Calculated properties

compound	symmetry	case	functional	remark	result
(100) MnNi3Ge2 surface	P2_1/m, No. 11	slab: large	r2SCAN	-	adsorption energy of H by r2SCAN -0.05 eV; adsorption energy of Cl by r2SCAN -0.66 eV; adsorption energy of H less that of Cl by r2SCAN 0.62 eV
(11-20) Sr4IrO6 surface	R-3c, No. 167	-	r2SCAN	-	adsorption energy of H by r2SCAN -0.82 eV; adsorption energy of CH3 by r2SCAN 0.49 eV; adsorption energy of H less that of CH3 by r2SCAN -1.32 eV
HfRh6SiP3	P-6, No. 174	-	r2SCAN	−0.98 eV on another face	adsorption energy of H by r2SCAN -0.233 eV
Dy4As3S	I4/mmm	-	r2SCAN	-	adsorption energy of H by r2SCAN 0.66 eV; adsorption energy of NH2 by r2SCAN -0.33 eV; adsorption energy of H less that of NH2 by r2SCAN 0.98 eV